DFT results

As1 Ga1 S1 Zn1 (space group R3m, No. 160) by HSE06 with spin-orbit coupling where it matters, at 300 K => density-of-states mass of the electrons in HSE06 0.14 mₑ
Na1 Nb2 Rb1 Se4 (space group P63/mmc, No. 194), carriers: electrons by HSE06 with spin-orbit coupling where it matters, at 300 K => density-of-states mass of the electrons in HSE06 3.29 mₑ
Al1 As2 Ga1 Ge1 Si1 (space group P3m1, No. 156) by HSE06 with spin-orbit coupling where it matters, at 300 K => density-of-states mass of the electrons in HSE06 1.36 mₑ
ordered Hg0.2Zn0.8Te (space group P21, No. 4), carriers: both by HSE06 with spin-orbit coupling where it matters, at 300 K => density-of-states mass of the electrons in HSE06 0.11 mₑ, density-of-states mass of the holes in HSE06 0.42 mₑ
cubic spinel AgIn5S8 (space group F-43m, No. 216) by HSE06 with spin-orbit coupling where it matters, at 300 K => density-of-states mass of the electrons in HSE06 0.14 mₑ
berndtite (tin(IV) sulfide) (space group P-3m1, No. 164) by hybrid DFT (HSE06) => density-of-states mass of the electrons in HSE06 1.74 mₑ, complexity factor of the electrons in HSE06 7.4, electron mass in HSE06, in the lightest direction 0.36 mₑ, electron mass in HSE06, in the heaviest direction 1.00 mₑ, assured complexity factor of the electrons in HSE06 7.4, assured density-of-states mass of the electrons in HSE06 1.74 mₑ
Th3P4 (trithorium tetraphosphide) (space group I-43d, No. 220) by HSE06 with spin-orbit coupling where it matters, at 300 K => density-of-states mass of the electrons in HSE06 0.48 mₑ
SrZnO2 (strontium zincate) (space group I-4m2, No. 119) by HSE06 with spin-orbit coupling where it matters, at 300 K => density-of-states mass of the electrons in HSE06 0.35 mₑ